(1 0 0) Cr₃B₂ surface (P4/mbm), outermost layer half a layer of Cr, subsurface B / r2SCAN / outer atoms move out from slab middle (Cr) 0.22 Å
(0 1 0) Y₃Ir₂Ge₃ surface (Cmcm), outermost layer 2 Y, subsurface 2 Ge / r2SCAN / outer atoms move out from slab middle (Y) -0.15 Å
(0001) Sc₂In surface (P6₃/mmc), outermost layer half a layer of Sc, subsurface ScIn / r2SCAN / outer atoms move out from slab middle (Sc) -0.20 Å
(0 1 -2) Mn₃O₅ surface (P-1), outermost layer O, subsurface O and O / r2SCAN / outer atoms move out from slab middle (O) -0.17 Å
(1 0 0) BiMnGeO₅ surface (C2/c), outermost layer O, subsurface O and BiMnGeO / r2SCAN+U / outer atoms move out from slab middle (O) -0.23 Å
Ca4CoO6 (R-3c), (11-20) surface, ending in 2 Ca over 2 O / r2SCAN+U / outer atoms move out from slab middle (Ca) -0.25 Å
(1 0 1) CoPd₂Se₂ surface (Ibam), outermost layer Pd, subsurface Se / r2SCAN / outer atoms move out from slab middle (Pd) -0.91 Å
(2 0 3) K₆Pb₂O₅ surface (P-1), outermost layer Pb (out of PbO), subsurface half a layer of K₁₂Pb₂O₈, O (out of PbO) and PbO / r2SCAN / outer atoms move out from slab middle (Pb) 0.31 Å
(1 0 0) FeCuSb surface (P4/nmm), outermost layer FeCuSb, subsurface FeCuSb / r2SCAN / outer atoms move out from slab middle (Fe) -0.23 Å / outer atoms move out from slab middle (Cu) -0.21 Å / outer atoms move out from slab middle (Sb) 0.18 Å
(0 1 0) ScNiSi₃ surface (Cmmm), outermost layer 2 Si, subsurface Ni / r2SCAN / outer atoms move out from slab middle (Si) 0.18 Å
CaPt3Ga2 (P6/mmm), (20-21) surface, ending in half a plane of Ca over Ga / r2SCAN / outer atoms move out from slab middle (Ca) -0.38 Å
Pt2Se3 (R-3m), (0001) surface, ending in Se over Pt, Se and Se / r2SCAN+rVV10 / outer atoms move out from slab middle (Se) 0.03 Å
(0 0 1) Dy₂CoGe₂ surface (C2/m), outermost layer Dy, subsurface Ge / r2SCAN / outer atoms move out from slab middle (Dy) -0.02 Å
(0 1 0) Y₂Ni₂Au surface (Cmmm), outermost layer half a layer of Au, subsurface Y / r2SCAN / outer atoms move out from slab middle (Au) -0.21 Å
(1 0 1) orthorhombic barium pyrophosphate surface, outermost layer Ba, subsurface BaO₂ and PO₃ / r2SCAN / outer atoms move out from slab middle (Ba) -0.42 Å
(11-20) ordered Mg₀.₂Cd₀.₈Se surface (R3m), outermost layer MgCd₄Se₅, subsurface MgCd₄Se₅ / r2SCAN+rVV10 / outer atoms move out from slab middle (Mg) -0.54 Å / outer atoms move out from slab middle (Cd) -0.49 Å